DFT results

Crystal & System & Theory & Remark & Result \\
\hline
Si-terminated CoSi₂(111) with one Si atom in the surface plane replaced by As & - & rev-vdW-DF2 & - & height of As above the clean surface's top atoms 0.24 Å; displacement of As from the lattice site 0.24 Å; distance from As to the nearest Co 2.35 Å; distance from As to the nearest Si 2.78 Å; Bader charge of As -0.06 e; largest displacement of a host atom 0.03 Å \\
arsenic replacing one molybdenum atom 1.2 Å beneath the silicon-terminated (101̄1) face of hexagonal MoSi₂ & As relaxes off the site & rev-vdW-DF2 & a host atom moved far off its site; metastable, as the impurity lies lower away from the site & height of As above the clean surface's top atoms 0.70 Å; displacement of As from the lattice site 1.97 Å; distance from As to the nearest Si 2.41 Å; Bader charge of As -0.48 e; largest displacement of a host atom 1.36 Å \\
Sc-terminated ScSi(010) with one Sc atom in the surface plane replaced by As & axes c < a < b, As relaxes off the site & rev-vdW-DF2 & metastable, as the impurity lies over 1 eV lower away from the site & height of As above the clean surface's top atoms 0.90 Å; displacement of As from the lattice site 1.65 Å; distance from As to the nearest Si 2.45 Å; distance from As to the nearest Sc 2.63 Å; Bader charge of As -0.70 e; largest displacement of a host atom 0.21 Å \\
As_Mo defect 1.4 Å below the Mo(100) surface & - & rev-vdW-DF2 & - & height of As above the clean surface's top atoms -1.18 Å; displacement of As from the lattice site 0.47 Å; distance from As to the nearest Mo 2.47 Å; Bader charge of As -0.67 e; largest displacement of a host atom 0.29 Å \\
arsenic replacing one silicon atom 4.6 Å beneath the C54-phase TiSi₂(131) surface terminated by silicon and titanium & axes a < b < c & rev-vdW-DF2 & - & height of As above the clean surface's top atoms -4.56 Å; displacement of As from the lattice site 0.03 Å; distance from As to the nearest Ti 2.54 Å; distance from As to the nearest Si 2.62 Å; Bader charge of As -0.84 e; largest displacement of a host atom 0.12 Å \\
substitutional As atom in the topmost atomic layer of the stepped Rh(211) surface & - & rev-vdW-DF2 & - & height of As above the clean surface's top atoms -0.04 Å; displacement of As from the lattice site 0.04 Å; distance from As to the nearest Rh 2.58 Å; Bader charge of As 0.07 e; largest displacement of a host atom 0.04 Å \\